Calculated properties

| compound | case | method | remark | quadrupole coupling C_Q of ⁶⁷Zn [MHz] |
|---|---|---|---|---|
| low-density amorphous structure of InGaZnO4 at 4.75 grams per cubic centimetre | Zn atom (bonded to 5 O; 2.75 Å from the defect) at interstitial H (charge +1; as a hydroxyl; nearest metals In at 2.6 Å, In at 2.6 Å, Zn at 2.8 Å, In at 2.8 Å and Zn at 3.0 Å) | LAK on r2SCAN geometries | such values missed their lab check; a learned potential made the glass | -15.0 |
| a-InGaZnO (In:Ga:Zn = 5:1:6) | Zn atom (bonded to 4 O; 2.91 Å from the defect) at interstitial H (charge -1; as H on metal; nearest metals In at 1.9 Å, In at 2.0 Å, In at 2.2 Å, Zn at 2.9 Å and In at 3.5 Å) | HSE06 on r2SCAN geometries | such values missed their lab check; a learned potential made the glass; usually not the lowest form at this charge; includes a lasting rearrangement of the glass | -10.7 |